{"formula": "gaseous Pt(C2Me2)(CO)2", "case": "name: (2-butyne)dicarbonylplatinum", "xc": "ωB97M-V//ωB97X-D3(BJ)", "remark": "more diffuse functions might bind the anion more; the ion is at best metastable", "C(2p) character of the attached electron's orbital at the anion's equilibrium geometry [%]": 56, "O(2p) character of the attached electron's orbital at the anion's equilibrium geometry [%]": 17, "Pt(5d) character of the attached electron's orbital at the anion's equilibrium geometry [%]": 7, "share of the attached electron's orbital in the relaxed anion not accounted for by the isolated atoms' occupied shells [%]": 19, "r.m.s. radius of the attached electron's orbital in the geometry-optimised anion [Å]": 2.6}
{"formula": "gaseous BCpMe2", "case": "name: (cyclopentadienyl)dimethylborane", "xc": "ωB97M-V//ωB97X-D3(BJ)", "C(2p) character of the attached electron's orbital at the anion's equilibrium geometry [%]": 73, "B(2p) character of the attached electron's orbital at the anion's equilibrium geometry [%]": 13, "H(1s) character of the attached electron's orbital at the anion's equilibrium geometry [%]": 8, "share of the attached electron's orbital in the relaxed anion not accounted for by the isolated atoms' occupied shells [%]": 5, "r.m.s. radius of the attached electron's orbital in the geometry-optimised anion [Å]": 2.1}
{"formula": "gaseous Cr(CO)4(CNMe)", "case": "name: tetracarbonyl(methyl isocyanide)chromium", "xc": "ωB97M-V//ωB97X-D3(BJ)", "C(2p) character of the attached electron's orbital at the anion's equilibrium geometry [%]": 43, "Cr(3d) character of the attached electron's orbital at the anion's equilibrium geometry [%]": 29, "O(2p) character of the attached electron's orbital at the anion's equilibrium geometry [%]": 13, "N(2p) character of the attached electron's orbital at the anion's equilibrium geometry [%]": 5, "share of the attached electron's orbital in the relaxed anion not accounted for by the isolated atoms' occupied shells [%]": 5, "r.m.s. radius of the attached electron's orbital in the geometry-optimised anion [Å]": 2.1}
{"formula": "gaseous Cr(C6H6)(CO)3", "case": "name: (benzene)tricarbonylchromium", "xc": "ωB97M-V//ωB97X-D3(BJ)", "remark": "the ion is at best metastable", "C(2p) character of the attached electron's orbital at the anion's equilibrium geometry [%]": 75, "Cr(3d) character of the attached electron's orbital at the anion's equilibrium geometry [%]": 16, "share of the attached electron's orbital in the relaxed anion not accounted for by the isolated atoms' occupied shells [%]": 5, "r.m.s. radius of the attached electron's orbital in the geometry-optimised anion [Å]": 2.0}